Simulation summary

Q: What does transition-state theory on optB88-vdW//r²SCAN+rVV10 give for the reaction MoCl5 → MoCl4* + Cl* at a full inhibitor layer of 1,3-diisopropylimidazol-2-ylidene (bound by IiPr → C9H15N2* + ½ H2; 1.7 per nm²), less one molecule per cell, on pristine (100) surface of TiN (1.78 nm² cell, gas at 10 Pa) (remark: not checked against measurements; its electronic state is in doubt; the product can fall back, so it assumes a further step that takes 1 s; with estimated vibrations)?
A: The log10(net TOF / s⁻¹) at 250 °C, without competing reactions is 1.4, the log10(net TOF / s⁻¹) at 400 °C, without competing reactions is 1.2 and the log10(net TOF / s⁻¹) at 550 °C, without competing reactions is 1.1.

Q: What does transition-state theory on optB88-vdW//r²SCAN+rVV10 give for the reaction [C4H9S]* + ZrCl4 → Cl* + [C4H9S]ZrCl3 at a full inhibitor layer of butanethiol (bound by BuSH + OH* → C4H9S* + H2O; 3.3 per nm²), less one molecule per cell, on a-HfO2 (6.7 OH/nm²) (1.19 nm² cell, gas at 10 Pa) (remark: not checked against measurements; from a constrained structure, not a true saddle; one patch of a glass that a learned potential made; the separated products may be too high; with estimated vibrations)?
A: The log10(net TOF / s⁻¹) at 150 °C, without competing reactions is -6.2, the log10(net TOF / s⁻¹) at 250 °C, without competing reactions is -0.9 and the log10(net TOF / s⁻¹) at 350 °C, without competing reactions is 1.6.

Q: What does transition-state theory on rev-vdW-DF2//r²SCAN+rVV10 give for the reaction C8H10N* + H2 → PhNMe2 + H* at a full inhibitor layer of N,N-dimethylaniline (bound by PhNMe2 → C8H10N* + ½ H2; 1.9 per nm²) on clean Ru(0001) surface (1.57 nm² cell, gas at 10 Pa) (remark: r2SCAN+rVV10 missed its lab check on layers' densities and losses; a lower path may exist; the loss may only thin the layer; the saddle may be that of another motion)?
A: The log10(net TOF / s⁻¹) at 150 °C, without competing reactions is -8.9, the log10(net TOF / s⁻¹) at 250 °C, without competing reactions is -5.3, the log10(net TOF / s⁻¹) at 350 °C, without competing reactions is -2.9 and the log10(net TOF / s⁻¹) at 450 °C, without competing reactions is -1.3.

Q: What does transition-state theory on rev-vdW-DF2//r²SCAN+rVV10 give for the reaction Mo(MeCp)(CO)2(NO) → Mo(MeCp)(CO)2(NO)* (between the inhibitors; Mo(MeCp)(CO)2(NO) = dicarbonyl(methylcyclopentadienyl)(nitrosyl)molybdenum) at a full inhibitor layer of butanethiol (bound by BuSH → C4H9S* + ½ H2; 6.1 per nm²), less one molecule per cell, on clean W(110) surface (1.48 nm² cell, gas at 10 Pa) (remark: not checked against measurements; from a constrained structure, not a true saddle; the reference layer relaxed to a lower form; the top may be a constrained point on the way into the layer; with estimated vibrations)?
A: The log10(net TOF / s⁻¹) at 150 °C, without competing reactions is -15.0, the log10(net TOF / s⁻¹) at 250 °C, without competing reactions is -12.5 and the log10(net TOF / s⁻¹) at 350 °C, without competing reactions is -10.8.

Task: estimate the transition-state theory on rev-vdW-DF2//r²SCAN+rVV10 result for the reaction MoCl5 → MoCl4* + Cl* on clean Cu(110) surface (1.08 nm² cell, gas at 10 Pa) (remark: this method missed its lab check on sticking probabilities; the saddle may be that of another motion).
Answer: log10(net TOF / s⁻¹) at 150 °C, without competing reactions 4.2, log10(net TOF / s⁻¹) at 250 °C, without competing reactions 4.1, log10(net TOF / s⁻¹) at 350 °C, without competing reactions 4.1 and log10(net TOF / s⁻¹) at 450 °C, without competing reactions 3.9

Q: What does transition-state theory on rev-vdW-DF2//r²SCAN+rVV10 give for the reaction Ru(PhEt)(Et-chd) → Ru(PhEt)* + Et-chd (Ru(PhEt)(Et-chd) = (1-ethyl-1,4-cyclohexadiene)(ethylbenzene)ruthenium) at a full inhibitor layer of (dimethylamino)trimethylsilane (bound by SiMe3(NMe2) + H* → SiC3H9* + C2H7N; 2.8 per nm²) on a-SiO2 (4.1 OH/nm²) (1.45 nm² cell, gas at 10 Pa) (remark: not checked against measurements; a higher saddle may lie on the way; crowded by its periodic images; from a constrained structure, not a true saddle; one patch of a glass that a learned potential made; other bonds change too; the constraint may raise the top; the slab has a lower form; the true top may be higher; with estimated vibrations)?
A: The log10(net TOF / s⁻¹) at 150 °C, without competing reactions is -45.6, the log10(net TOF / s⁻¹) at 250 °C, without competing reactions is -37.3 and the log10(net TOF / s⁻¹) at 350 °C, without competing reactions is -31.6.